Calculated properties

crystal  space group  functional  volume [Å³/atom]
CoY6Te2  Amm2, No. 38  r²SCAN  27
BeCe3Si5  P-62m, No. 189  GGA-PBE  19